Computed values

* HgMnCa4O6 (C2/m): PBEsol highest phonon frequency at q = 0 for the cell used in the calculation 446.0 cm-1, largest local spin magnetic moment μ_spin 3.999 Bohr magnetons
* CaMg5AlIn (C2/c): r2SCAN highest phonon frequency at q = 0 for the cell used in the calculation 285.9 cm-1